Computed values

crystal & symmetry & method & mean interband ε2 from 800 to 2500 nm \\
\hline
In4GeS3 & Pmmn & r2SCAN+rVV10 & 6.4 \\
MgRh4Sn6 & I-42m & DFT (r2SCAN) & 19 \\
ZrTiRu & P4/nmm & DFT (r2SCAN) & 35 \\
Pd2ZnAl4 & P4/mmm & DFT (r2SCAN) & 21 \\
Ru5InSi4 & P4/mmm & DFT (r2SCAN) & 20 \\
Cr2MnNi9 & P4/mmm & DFT (r2SCAN) & 48 \\
PdAgAu4 & C2/m & DFT (r2SCAN) & 18 \\
Pd5Si & C2/m & DFT (r2SCAN) & 35 \\
YMg2Au4In & R-3m & DFT (r2SCAN) & 45 \\
YNiIn6 & P4/mmm & DFT (r2SCAN) & 46 \\
La2Pd9Ag & P4/mmm & DFT (r2SCAN) & 21 \\
Pt6CuSn & P4/mmm & DFT (r2SCAN) & 40 \\
Sc3GaO & Pm-3m & DFT (r2SCAN) & 12 \\
BaAlBi2 & Cmcm & r2SCAN+rVV10 & 13 \\
Ir2ZrIn & I4/mmm & DFT (r2SCAN) & 8.7 \\
MgAu6Ge & P4/mmm & DFT (r2SCAN) & 61 \\